First-principles data

At the r2SCAN meta-GGA level, the rhombohedral Hf₄ReMnIr₂(01-15) surface (R-3m) (non-spin-polarized) shows an E_surf of 2.8 J/m².
At the r2SCAN meta-GGA level, a (111) slab of lead-tin yellow type I (Pb₂SnO₄) (P4₂/mbc) shows an E_surf of 0.7 J/m².
According to r2SCAN meta-GGA, the cubic Sc₂RuPt(211) surface (Fm-3m) has an E_surf of 2.1 J/m².
At the r2SCAN meta-GGA level, the orthorhombic LaYAl₂O₆(210) surface (Pmn2₁) shows an E_surf of 1.6 J/m².
According to r2SCAN meta-GGA, the hexagonal PtPb(20-21) surface has an E_surf of 0.8 J/m².
At the r2SCAN meta-GGA level, the (10-17) surface of TlScO2 (R-3m) (remark: may be polar) shows an E_surf of 0.6 J/m².
According to r2SCAN+rVV10, the monoclinic EuAg₁₂Cd₁₁Ga₁₂Te₃₆(001) surface (Cm) has an E_surf of 0.4 J/m².
At the r2SCAN meta-GGA level, the (110) surface of Li2Cu2HgZnSn2S8 (P-4) (remark: may be polar) shows an E_surf of 0.6 J/m².